## the gas-phase ligand exchange SiCl4 + Al(N(CH3)2)3 → SiCl3N(CH3)2 + Al(N(CH3)2)2Cl
ωB97X-D3(BJ) results
activation entropy at 298 K and 1 bar (from separated reactants, singlet path): -176.8 J/(mol K)
zero-point contribution to the activation enthalpy (from separated reactants, singlet path): 3.7 kJ/mol